DFT results

Sc4InSnN2 (scandium indium tin nitride) in #187 | r2SCAN | PDOS(E_F) of scandium 3d orbitals per eV per atom of Sc 0.72 | PDOS(E_F) of indium 5s orbitals per eV per atom of In 0.040 | PDOS(E_F) of indium 5p orbitals per eV per atom of In 0.28 | PDOS(E_F) of tin 5s orbitals per eV per atom of Sn 0.019 | PDOS(E_F) of tin 5p orbitals per eV per atom of Sn 0.15 | PDOS(E_F) of nitrogen 2p orbitals per eV per atom of N 0.028
La-Rh-Pt-Sn compound LaRhPtSn2 in #129 | r2SCAN | PDOS(E_F) of lanthanum 5d orbitals per eV per atom of La 0.66 | PDOS(E_F) of lanthanum 4f orbitals per eV per atom of La 0.071 | PDOS(E_F) of rhodium 4d orbitals per eV per atom of Rh 0.59 | PDOS(E_F) of platinum 5d orbitals per eV per atom of Pt 0.17 | PDOS(E_F) of tin 5s orbitals per eV per atom of Sn 0.027 | PDOS(E_F) of tin 5p orbitals per eV per atom of Sn 0.30
Mg2Rh4Si3 (magnesium rhodium silicide) in #64 | r2SCAN | PDOS(E_F) of rhodium 4d orbitals per eV per atom of Rh 0.44 | PDOS(E_F) of silicon 3p orbitals per eV per atom of Si 0.33
Tm6CoBi2 in P-62m | r2SCAN+rVV10 | PDOS(E_F) of thulium 5d orbitals per eV per atom of Tm 0.56 | PDOS(E_F) of cobalt 3d orbitals per eV per atom of Co 0.24 | PDOS(E_F) of bismuth 6s orbitals per eV per atom of Bi 0.008 | PDOS(E_F) of bismuth 6p orbitals per eV per atom of Bi 0.073
Fe-Co-Pt compound FeCo3Pt in #11 | r2SCAN | PDOS(E_F) of iron 3d orbitals per eV per atom of Fe 0.47 | PDOS(E_F) of cobalt 3d orbitals per eV per atom of Co 0.69 | PDOS(E_F) of platinum 5d orbitals per eV per atom of Pt 0.33
Cu-Ag-Au compound CuAg14Au in #38 | r2SCAN | PDOS(E_F) of copper 3d orbitals per eV per atom of Cu 0.074 | PDOS(E_F) of silver 4d orbitals per eV per atom of Ag 0.033 | PDOS(E_F) of gold 5d orbitals per eV per atom of Au 0.062
Sc-Pd-Al compound ScPdAl in #62 | r2SCAN | PDOS(E_F) of scandium 3d orbitals per eV per atom of Sc 0.64 | PDOS(E_F) of palladium 4d orbitals per eV per atom of Pd 0.12 | PDOS(E_F) of aluminum 3p orbitals per eV per atom of Al 0.38
ordered Mg0.5Zn0.5Ga3 in #123 | r2SCAN | PDOS(E_F) of zinc 3d orbitals per eV per atom of Zn 0.017 | PDOS(E_F) of gallium 4s orbitals per eV per atom of Ga 0.098 | PDOS(E_F) of gallium 4p orbitals per eV per atom of Ga 0.21